We ran r2SCAN+rVV10 on rhombohedral rubidium sodium ruthenium bromide Rb₃NaRuBr₆ (space group R3̄c) and found that its calculated density is 4.19 g/cm^3, its energy above the lowest-energy combination of other phases is 48 meV per atom and its cohesive energy of the solid is 3.22 eV per atom.
When Ti3W10C13 (space group R-3m) is calculated with r²SCAN, the calculated density is 13.28 g/cm^3, the energy above the lowest-energy combination of other phases is 3 meV per atom, the cohesive energy of the solid is 7.79 eV per atom and the total DOS at the Fermi energy is 0.11 per eV per atom.
When tetragonal strontium titanium oxide SrTi₃O₇ (space group I4̄m2) is calculated with r²SCAN, the calculated density is 4.51 g/cm^3 and the cohesive energy of the solid is 6.58 eV per atom.
When triclinic Ti₂TaNb₂O₁₉P₃ (space group P1) is calculated with r²SCAN, the calculated density is 4.60 g/cm^3, the energy above the lowest-energy combination of other phases is 43 meV per atom and the cohesive energy of the solid is 6.32 eV per atom.
When orthorhombic AgRb₂SbTe₄ (space group Fddd) is calculated with r2SCAN+rVV10, the calculated density is 5.09 g/cm^3, the energy above the lowest-energy combination of other phases is 50 meV per atom and the cohesive energy of the solid is 2.76 eV per atom.
We ran r²SCAN on monoclinic Rh₁₆Ge₁₅B (space group Pm) and found that its calculated density is 9.53 g/cm^3, its energy above the lowest-energy combination of other phases is 44 meV per atom, its cohesive energy of the solid is 5.24 eV per atom and its total DOS at the Fermi energy is 0.42 per eV per atom.
When rhombohedral ordered Hg₀.₂Zn₀.₈Te (space group R3m) is calculated with r2SCAN+rVV10, the calculated density is 6.21 g/cm^3, the energy above the lowest-energy combination of other phases is 13 meV per atom and the cohesive energy of the solid is 2.43 eV per atom.
When monoclinic ordered Ba₀.₅Sr₀.₅MgTaN₃ (space group P2/c) is calculated with r²SCAN, the calculated density is 7.00 g/cm^3, the energy above the lowest-energy combination of other phases is 3 meV per atom and the cohesive energy of the solid is 5.64 eV per atom.
When YScGa (space group I4/mmm) is calculated with r²SCAN, the calculated density is 4.68 g/cm^3, the energy above the lowest-energy combination of other phases is 16 meV per atom, the cohesive energy of the solid is 4.22 eV per atom and the total DOS at the Fermi energy is 0.48 per eV per atom.
We ran r²SCAN on cubic Ta₁₅W₄₈Cu intermetallic (space group Im3̄m) (spin polarization neglected) and found that its calculated density is 18.54 g/cm^3, its cohesive energy of the solid is 7.96 eV per atom and its total DOS at the Fermi energy is 0.431 per eV per atom.
We ran r²SCAN on Sr7Pd17 (space group P-43m) and found that its calculated density is 8.51 g/cm^3, its energy above the lowest-energy combination of other phases is 9 meV per atom, its cohesive energy of the solid is 4.02 eV per atom and its total DOS at the Fermi energy is 0.44 per eV per atom.
When AgMg3GaTe5 (space group C2221) is calculated with r2SCAN+rVV10, the calculated density is 4.60 g/cm^3, the energy above the lowest-energy combination of other phases is 15 meV per atom and the cohesive energy of the solid is 3.14 eV per atom.
When tetragonal thallium strontium oxide TlSr₄O₅ (space group I4/m) is calculated with r²SCAN, the calculated density is 6.19 g/cm^3, the energy above the lowest-energy combination of other phases is 41 meV per atom, the cohesive energy of the solid is 4.85 eV per atom and the total DOS at the Fermi energy is 0.13 per eV per atom.
When tetragonal magnesium zirconium antimonide MgZrSb (space group P4/nmm) is calculated with r2SCAN+rVV10, the calculated density is 5.70 g/cm^3, the energy above the lowest-energy combination of other phases is -31 meV per atom, the cohesive energy of the solid is 4.17 eV per atom and the total DOS at the Fermi energy is 0.23 per eV per atom.
When TaSbO5 (space group Cc) is calculated with r²SCAN, the calculated density is 7.71 g/cm^3, the energy above the lowest-energy combination of other phases is -17 meV per atom and the cohesive energy of the solid is 5.76 eV per atom.
We ran r²SCAN on tetragonal CaSiP₂ (space group I4̄2d) and found that its calculated density is 2.49 g/cm^3, its energy above the lowest-energy combination of other phases is 27 meV per atom and its cohesive energy of the solid is 4.18 eV per atom.